Calculated properties

## In2CuCrS4 in Amm2
TASK results
density of states within about 0.2 eV of the Fermi level: 0.094 states/eV per atom
spin polarisation near the Fermi level: 74.46 %
largest spin moment on one atom: 4.220 μB

## hafnium telluride (Hf7Te) in Fm-3m, cubic
DFT (PBEsol) results
lowest optical phonon at the zone centre (negative if imaginary): 59.52 cm⁻¹

## PdCuAsO in P4/nmm, tetragonal, biaxially strained by +1.5% in the (001) plane, cell otherwise fixed
MS-B86bl results
density of states within about 0.2 eV of the Fermi level: 0.541 states/eV per atom

## LaAsO4 in I41/amd, tetragonal
DFT (PBEsol) results
volume: 15.0 Å³ per atom

## pyrite-type IrO2, -3% equibiaxial strain in (001)
r2SCAN meta-GGA results
density of states within about 0.4 eV of the Fermi level: 0.609 states/eV per atom
energy relative to the unstrained cell: 28.93 meV/atom
mean in-plane stress, positive in tension: -15.63 GPa

## Zn3Mg3Se5Te in C2/m
PET-MAD-S 1.6 (machine-learned potential) results
remark: without LO-TO splitting
highest zone-center phonon: 233 cm⁻¹

## ZrTi2PdNi3P4 in Pm
r2SCAN meta-GGA results
volume: 14.2 Å³ per atom

## NaLaZr2O6 in R3, -2.25% uniaxial strain along [1-100]
HSE06 hybrid DFT results
calculated smallest direct gap: 5.655 eV
energy relative to the unstrained cell: 4.668 meV/atom
uniaxial stress, positive in tension: -4.733 GPa